Computed values

Formula	Space group	Theory	Calculated E_gap [eV]
monoclinic Hf3TiS6Se2	Cm	HSE06+D3	1.2